First-principles data

Formula  Space group  System  Method  Remark  Result
GeSb2Te4 (GST-124)  -  two-dimensional structure, uniaxial Δa/a_0 = +2% at fixed transverse dimensions, with a the shortest lattice vector  PBEsol  -  strain energy 2.170 meV/atom; uniaxial stress as force per unit width (positive for tension) 1.781 N/m
cubic WO3 (tungstic oxide)  No. 221  strained +3% in shear between [110] and [001]  MS0  -  strain energy 2.839 meV/atom; shearing stress 2.182 GPa
monoclinic ZrTa2Mo2C5  No. 12  under biaxial strain of +1% in the (100) plane  PET-OMat-S (machine-learned potential)  -  strain energy 3.970 meV/atom; mean in-plane stress σ_∥ (positive = tensile) 5.498 GPa
orthorhombic Cu2CdSiSe2Te2  No. 42  under biaxial strain of -0.75% in the (100) plane  PBEsol  -  strain energy 1.069 meV/atom; mean in-plane stress σ_∥ (positive = tensile) -0.780 GPa
NaBiS2  I41/amd  +0.5% uniaxial strain along [110]  r2SCAN  -  strain energy 0.115 meV/atom; applied uniaxial stress (σ > 0 for tension) 0.382 GPa
monoclinic Ti2Ta2Nb2C3  No. 12  uniaxial strain ∥ [100]: -1.5%  SevenNet-0 (machine-learned potential)  -  strain energy 1.469 meV/atom; applied uniaxial stress (σ > 0 for tension) -2.209 GPa
Cs2IrF6  Fm-3m  +3% biaxial strain in the (111) plane, other dimensions held  CHGNet 0.3.0 (machine-learned potential)  -  strain energy 3.155 meV/atom; mean in-plane stress σ_∥ (positive = tensile) 0.728 GPa
MnFe6Ge6  P6/mmm  +2% uniaxial strain along [11-20], other dimensions held  SevenNet-l3i5 (machine-learned potential)  -  strain energy 3.421 meV/atom; applied uniaxial stress (σ > 0 for tension) 3.953 GPa
trigonal Pt2Al3  No. 164  uniaxial strain ∥ [0001]: -2.4%  HSE06  doubtful  strain energy 8.439 meV/atom
monoclinic Zn2GaAl  No. 12  under biaxial strain of +1.2% in the (001) plane  PET-MAD-S 1.6 (machine-learned potential)  -  strain energy 0.809 meV/atom; mean in-plane stress σ_∥ (positive = tensile) 0.769 GPa
tetragonal MnCu4Hg5  No. 123  under biaxial strain of +1.2% in the (001) plane  MACE-MPA-0 (machine-learned potential)  -  strain energy 0.261 meV/atom; mean in-plane stress σ_∥ (positive = tensile) 0.220 GPa
monoclinic TaNbO5  No. 6  under biaxial strain of +1.6% in the (001) plane  LDA  -  strain energy 10.37 meV/atom; mean in-plane stress σ_∥ (positive = tensile) 7.696 GPa